First-principles data

[RPBE//r2SCAN+rVV10] Si0.5Ge0.5(100)-(2×1), with one H on each dimer atom, etch step (*Ge)2(*GeH)SiH + HCl(g) → (*Ge)2SiHCl + *GeH2 (HCl breaking the Si-Ge dimer bond), at a site where one Si atom starts bonded to H at 1.49, Ge at 2.38, Ge at 2.39, Ge at 2.44 Å, 1.22 nm² cell (remark: r2SCAN+rVV10 missed its lab check on barriers; one random arrangement of the alloy): activation barrier relative to the adsorbed state = 1.48 eV, E_TS relative to the separated reactants = 1.56 eV, energy barrier for the back reaction = 1.90 eV, effective barrier, defined as the largest rise from any state to a later state = 1.56 eV
[rev-vdW-DF2//r2SCAN+rVV10] amorphous SiO2 with 4.1 OH/nm², reaction O-H* + Mo(C6H6)2 → O-Mo(C6H6)(C6H6·H)* at a full inhibitor layer of (dimethylamino)trimethylsilane (bound by SiMe3(NMe2) + H* → SiC3H9* + C2H7N; 2.8 per nm²), lateral cell area: 1.45 nm² (remark: not checked against measurements; a spectator ligand has slipped on or left its metal; one patch of a glass that a learned potential made; the slab has a lower form): activation energy from the adsorbed state = 3.47 eV